According to DFT (r2SCAN), a tungsten atom occupying an indium lattice site in ZnInGaO4 (R3m) (ordered approximant, q = +2 defect with 1 unpaired e⁻) has an on-site force constant of W (softest direction) of 20.8 eV/Å², an on-site force constant of W (intermediate direction) of 30.9 eV/Å² and an on-site force constant of W (stiffest direction) of 31.1 eV/Å².
At the DFT (r2SCAN) level, an O atom (bonded to 1 In, 2 Ga and 1 Zn; 2.68 Å from the defect) at an O vacancy holding two H (charge 0; as two H on metals; the missing O was bonded to 1 In and 2 Ga; nearest metals In at 1.9 Å, Ga at 2.0 Å, Ga at 2.5 Å, Ga at 3.2 Å and Ga at 3.6 Å) in amorphous In-Ga-Zn-O (In:Ga:Zn = 2:3:1) (remark: such values missed their lab check; a learned potential made the glass; includes a lasting rearrangement of the glass) shows a quadrupole coupling C_Q of ¹⁷O of -2.32 MHz and a field-gradient asymmetry η of 0.63.
At the LAK on r2SCAN geometries level, an In atom (bonded to 5 O; to 6 O without the defect; 3.34 Å from the defect) at interstitial H (charge +1; as a hydroxyl; nearest metals In at 2.6 Å, In at 2.6 Å, In at 2.6 Å, Ga at 2.7 Å and In at 2.8 Å) in amorphous In-Ga-Zn-O (In:Ga:Zn = 3:1:1) (remark: such values missed their lab check, which had only other elements; a learned potential made the glass; includes a lasting rearrangement of the glass) shows a quadrupole coupling C_Q of ¹¹⁵In of -322 MHz.
According to r2SCAN+rVV10//rev-vdW-DF2, RhCl3 adsorbed on Rh(111) precovered with 9.9 O per nm² (1.01 nm² cell) (remark: the same calculation in rev-vdW-DF2 missed its lab check on clean surfaces; the layer rearranges into a higher form than its reference, and a lower one may exist; an adsorbed state may be short-lived; it may split as it lands; the search may have missed a lower arrangement of the layer; the slab's lower magnetic state isn't used) has a change in adsorption energy from the clean surface (positive if weaker) of 2.55 eV.
According to hybrid DFT (HSE06), a silver atom occupying a hafnium lattice site in monoclinic HfO2 (P21/c) (charge +2, spin 1/2, about C1 symmetry, nucleus: O with 1 Ag at 2.10 Å and 3 Hf at 2.23 to 2.50 Å, 2.56 Å from the atom with the most spin) has an isotropic ¹⁷O hyperfine coupling a of -15.3 MHz, an axial ¹⁷O hyperfine coupling b (A∥ = a + 2b) of -10.4 MHz, a quadrupole coupling eQVzz/h of ¹⁷O of -7.78 MHz, a field-gradient asymmetry η of 0.22, a net spin on the atom (in its Voronoi cell) of 0.077 electrons and a net s spin on the atom (in its PAW sphere) of 0.002 electrons.
According to LAK on r2SCAN geometries, a Zn atom (bonded to 3 O and 1 H; to 4 O without the defect; 1.93 Å from the defect) at an O vacancy holding one H (charge +1; as H on metal; the missing O was bonded to 1 Ga and 3 Zn; nearest metals Ga at 1.8 Å, Zn at 2.0 Å, Zn at 2.5 Å, Zn at 2.7 Å and Ga at 3.2 Å) in amorphous Ga-Zn oxide (Ga:Zn = 1:5) (remark: such values missed their lab check; a learned potential made the glass) has a quadrupole coupling C_Q of ⁶⁷Zn of -38.2 MHz.
According to r2SCAN-D4/SMD//B3LYP-D4, the aqueous cleavage of the Ti-N bond of Ti(OH)3-NH2 (a cluster model of the oxidised surface of a nitride of Ti) by H2O2 (keeping its O-O bond) (3 further explicit waters, etchant at 1 mol/L, a path on which the metal first binds the new group) (remark: this method missed its lab check; the metal has fewer neighbors than in many solids, so may react far more easily than its film; the metal may hold too few waters; ωB97M-V's barriers on metals are below measured ones) has a Gibbs energy barrier at 25 °C (largest rise from the reactants or any minimum reached first) of 40.8 kJ/mol and a log10 of the Eyring rate per bond in s⁻¹ (25 °C, 1 mol/L of etchant) of 5.7.
According to DD-PBE0 on HSE06 geometries, a palladium atom occupying a zirconium lattice site in monoclinic ZrO2 (charge +1, spin 1/2, about C1 symmetry, nucleus: Zr with 7 O at 2.03 to 2.39 Å, 2.39 Å from the atom with the most spin) (remark: hardly checked against measurements for such a metal; a lower, rearranged state exists; the isotropic part lacks core polarization) has an axial ⁹¹Zr hyperfine coupling b (A∥ = a + 2b) of 0.38 MHz.
According to r2SCAN on HSE06 geometries, the complex formed by a silicon atom occupying an aluminum lattice site and an aluminum monovacancy in wurtzite AlN (charge -1, spin 1/2, about C1 symmetry, nucleus: N with 4 Al at 1.89 to 1.90 Å, 2.9 Å from the atom with the most spin) (remark: in a test radical the isotropic part was over 25% off the all-electron value) has an isotropic ¹⁴N hyperfine coupling a of 4.83 MHz and an axial ¹⁴N hyperfine coupling b (A∥ = a + 2b) of 2.05 MHz.
At the r2SCAN-D4//ωB97X-D3(BJ) level, the pre-reaction complex of the gas-phase protolysis W(NH2)Cl5 + NH3 → W(NH2)2Cl4 + HCl (singlet state) (remark: not checked against measurements) shows an enthalpy at 298 K relative to the separated reactants of -43.3 kJ/mol.
At the LC-ωPBE-D3(BJ)/SMD//B3LYP-D4 level, Si–C bond cleavage by aqueous F⁻ in the low-k organosilicate cluster model Si(OH)3-CH3 (2 added explicit waters, c(etchant) = 1 mol/L, along the associative path) (remark: this method missed its lab check) shows a Gibbs energy of the reactant complex relative to the separated reactants (25 °C) of 5.4 kJ/mol, a Gibbs energy of the first transition state relative to the separated reactants (Si-F forms, 25 °C) of 52.8 kJ/mol, a Gibbs energy of the intermediate relative to the separated reactants (adduct, 25 °C) of 38.8 kJ/mol, a Gibbs energy of the second transition state relative to the separated reactants (Si-C breaks and H transfer, 25 °C) of 159.2 kJ/mol and a Gibbs energy of the product complex relative to the separated reactants (25 °C) of -54.9 kJ/mol.
At the HISS level, N on C's site next to a vacancy of Si in 4H-SiC (P63mc) (on the hexagonal site of C and the quasi-cubic site of Si, net spin 1 μB at charge 0 and 2 μB at charge -1) (remark: may be a broken-symmetry spin state; such values missed their lab check) shows a vertical emission energy if radiative (electron capture at charge 0) of 1.43 eV, a vertical photoionization energy (electron release from charge -1) of 2.15 eV, a vertical emission energy if radiative (hole capture at charge -1) of 1.53 eV and a vertical photoionization energy (hole release from charge 0) of 2.25 eV.